BaMg₃ in P6₃/mmc, No. 194 by SevenNet-0 (machine-learned potential) -> ΔH_f -0.04 eV/atom
TiTa₂V₃C₃ in P3m1, No. 156 by MS2 -> ΔH_f -0.50 eV/atom
Nb₁₄PtSn in Cmmm, No. 65 by PET-OMAD-S (machine-learned potential) -> ΔH_f -0.12 eV/atom
Au8In in C2/m by GAM (remark: doubtful: it includes the strain energy of another functional's geometry) -> ΔH_f 0.01 eV/atom
YScIn₂N₄ in P4mm, No. 99 by DFT-r2SCAN -> ΔH_f -0.97 eV/atom
ZnCd4SeS4 in P1 by DFT-r2SCAN -> ΔH_f -0.81 eV/atom
Hf₃P in I4̄, No. 82 by DFT-r2SCAN -> ΔH_f -0.85 eV/atom
Y2Sc2CSb2 in I4/mmm by DFT-r2SCAN -> ΔH_f -1.13 eV/atom
SrLa₃Pd₄As₄ in C2/m, No. 12 by vdW-DF (remark: doubtful: it includes the strain energy of another functional's geometry) -> ΔH_f -1.17 eV/atom
Hf₂ZrAlN in Cmc2₁, No. 36 by PET-OMAD-S (machine-learned potential) -> ΔH_f -1.06 eV/atom
Ti₃Ir₂NiGa₃ in P6̄2m, No. 189 by DFT-HSE06 -> ΔH_f -0.88 eV/atom
TiCo₂Ni₃Al₄ in P4mm, No. 99 by AM05 -> ΔH_f -0.58 eV/atom
BaSrCaLaTe₄ in P2/m, No. 10 by DFT-r2SCAN -> ΔH_f -1.94 eV/atom
Au₅In in R32, No. 155 by OFR2 (remark: doubtful: it includes the strain energy of another functional's geometry) -> ΔH_f -0.09 eV/atom
Mo₂IrNiGe₂ in P4̄m2, No. 115 by DFT-HSE06 (remark: doubtful: it includes the strain energy of another functional's geometry) -> ΔH_f -0.06 eV/atom
Sr2Bi3 in Immm by WC (remark: doubtful: it includes the strain energy of another functional's geometry) -> ΔH_f -0.80 eV/atom
LiCu₂TaSeS₃ in Cm, No. 8 by WC -> ΔH_f -0.75 eV/atom
Sr₂Pd₄ZnSi₃ in P4̄m2, No. 115 by DFT-HSE06 -> ΔH_f -0.77 eV/atom
Cs₂U₂O₆BrCl in Pm, No. 6 by DFT-r2SCAN -> ΔH_f -2.91 eV/atom
HfP₂O₆Cl₂ in P3̄m1, No. 164 by MS2 (remark: doubtful: it includes the strain energy of another functional's geometry) -> ΔH_f -2.26 eV/atom
KNa₄I₅ in I4/mmm, No. 139 by MS-PBEl (remark: doubtful: it includes the strain energy of another functional's geometry) -> ΔH_f -1.39 eV/atom
K₂MnGeF₆ in R3̄, No. 148 by DFT-r2SCAN -> ΔH_f -2.70 eV/atom
SrPtAs₂ in Cmcm, No. 63 by BEEF-vdW (remark: doubtful: it includes the strain energy of another functional's geometry) -> ΔH_f -0.77 eV/atom
wolframite-type scandium orthotantalate in P2/c, No. 13 by vdW-DF-cx (remark: doubtful: it includes the strain energy of another functional's geometry) -> ΔH_f -3.36 eV/atom
NbOBrI₂ in C2, No. 5 by r²SCAN+D3(BJ) -> ΔH_f -1.52 eV/atom
Ga₂AlInTeSeS₂ in Cm, No. 8 by rev-vdW-DF2 -> ΔH_f -0.59 eV/atom
LaAuAs in P3m1 by DFT-PBEsol -> ΔH_f -1.00 eV/atom
GeSi3 in Pmmn by PET-OMAD-S (machine-learned potential) -> ΔH_f 0.01 eV/atom
Cu₂HfSe₃ in P2₁/m, No. 11 by DFT (LDA) (remark: doubtful: it includes the strain energy of another functional's geometry) -> ΔH_f -0.62 eV/atom
InGa₃AlSb₅ in Cm, No. 8 by DFT-PBEsol -> ΔH_f -0.10 eV/atom
ScAlGe in C2/m by DFT-HSE06 (remark: doubtful: it includes the strain energy of another functional's geometry) -> ΔH_f -0.58 eV/atom
Sn3Ge3Cl16 in P1 by DFT-r2SCAN (remark: doubtful: it includes the strain energy of another functional's geometry) -> ΔH_f -0.96 eV/atom